First-principles data

C₁₁H₂₄Cl₆Ga₂Te₂ [#2] | r2SCAN+rVV10 | calculated band-gap energy: 4.31 eV
SrPbW2O8 [I-4] | LDA | calculated band-gap energy: 3.67 eV